Simulation summary

Li2Ba3TaO6 in P-3m1
functional: HSE06
computed band gap Eg: 0.00 eV

C8H4N2 in Pmn2_1
functional: r²SCAN+SOC
Eg (r2SCAN+SOC): 3.57 eV

Ba4InTaO8 in Cmmm
functional: HSE06
computed band gap Eg: 4.87 eV

Rb2TiTeO6 in R3
functional: r²SCAN
Rb 4p orbital occupancy per atom: 6.0
band center ε_4p − E_VBM of occupied Rb states: -8.69 eV
Ti 3d orbital occupancy per atom: 1.9
band center ε_3d − E_VBM of occupied Ti states: -2.41 eV
Te 5s orbital occupancy per atom: 0.7
band center ε_5s − E_VBM of occupied Te states: -8.59 eV

C10H21NO7Zn in P-1
functional: r²SCAN+rVV10 shifted to the HSE06 gap
refractive index (589 nm, 37° from c): 1.55
refractive index at 589 nm in a direction 51° from the a axis: 1.60
n(589 nm) at 35° from the b axis: 1.65

C22H24CuN6O10 in P-1
functional: r²SCAN+rVV10
distance between the nearest copper and oxygen atoms: 1.96 Å

Sn3SeS2 in Immm
functional: r²SCAN+rVV10
total solar absorptance of an opaque surface: 45 %
visible light transmittance of a 10 nm film: 12 %
spectral extent of optical hyperbolicity: 0.00 eV
average interband dielectric loss factor ε″ over the 800–2500 nm band: 19

Ca2Cu3Si in P63/mmc
functional: r²SCAN
average interband dielectric loss factor ε″ over the 800–2500 nm band: 32